DFT results

Task: estimate the HSE06 ΔSCF on r2SCAN+rVV10 geometries result for an N atom (in C3H8HfN; bonded to 2 C and Hf) of the adsorbed product of the step O-H* + (O)2Hf(NEtMe)2* → (O)3Hf(NEtMe)* + HNEtMe (earlier: Hf(NEtMe)4 binds at O-H and loses NEtMe as HNEtMe, then the grafted group loses NEtMe as HNEtMe to another O-H) on amorphous SiO₂ with 4.1 OH groups/nm² (surface coverage 0.69 nm⁻²) (remark: its lab check passed, but had no case like this; one small patch, and a learned potential made the glass; the surface is metastable, as it has a lower form; the product may have lower forms).
Answer: N 1s XPS peak position on a binding-energy scale zeroed at the adsorbate-free surface's vacuum level and calibrated with one measured line 403.73 eV

Q: What does r2SCAN ΔSCF on r2SCAN+rVV10 geometries give for a surface N atom (bonded to 2 H, and to Si of the adsorbate; accepting an H bond from N, donating an H bond to N; 0.9 Å above the adsorbate-free surface's top heavy atom) beside reacted SiCl2 (turned into Cl2H2NSi (with NH2 from the slab, on Si)) on (0001) face of beta-Si₃N₄ bearing 6.0 NH₂ and 6.0 NH species per square nanometre (surface coverage 0.67 nm⁻²) (remark: its lab check passed, but had no case like this; other products may be lower)?
A: The N 1s XPS peak position on a binding-energy scale zeroed at the adsorbate-free surface's vacuum level and calibrated with one measured line is 402.57 eV, the N 1s binding energy shift relative to the substrate peak is 2.15 eV, the ΔBE_initial(N 1s) vs. substrate peak is 1.32 eV and the relaxation contribution to the N 1s chemical shift with respect to the substrate peak is 0.83 eV.